- thermal (non-plasma) ALD process for Ni₂Al₃ on Al-terminated Ni₂Al₃(101̄1) with sequential bis(ethylcyclopentadienyl)nickel and Al(CH₃)₃ exposures, doses: 10 Pa for 2 s then 100 Pa for 10 s, with 5 s purges: a mean-field microkinetic model on r²SCAN+rVV10//rev-vdW-DF2 (worse than guessing on published processes) (remark: this model missed its lab check; the model has no sink for the precursor's carbon, so any that stays limits growth; saturation is unsure, as dense layers rebuild the surface; no growth of Ni2Al3, with solid C favoured; that may be false, as this functional puts deposition too far uphill; the co-reactant alone keeps depositing its own metal) net Al atom uptake per ALD cycle at 300 °C 0.77 atoms/nm², net Ni atom uptake per ALD cycle at 300 °C 0.00 atoms/nm²
- thermal ALD of RuAl on Al-terminated RuAl(100) from Ru(C6H6)(chd), then Al(CH3CH(CH2)CH3)3, doses: 10 Pa for 2 s then 100 Pa for 10 s, with 5 s purges, chd: 1,3-cyclohexadiene: a mean-field microkinetic model on optB88-vdW//rev-vdW-DF2 (worse than guessing on published processes) (remark: this model missed its lab check; growth from the precursor alone may be false; the model has no sink for the precursor's carbon, so any that stays limits growth; the cycles deposit an excess of the co-reactant's metal; the co-reactant alone keeps depositing its own metal) net Al atom uptake per ALD cycle at 200 °C 320 atoms/nm²